Simulation summary

According to SCAN, BAl3N4 [No. 8] has a conduction-band effective mass of 0.49 m_0.

According to GGA-PBE, HgZn2Sn [No. 216] has an E_form of 0.20 eV/atom.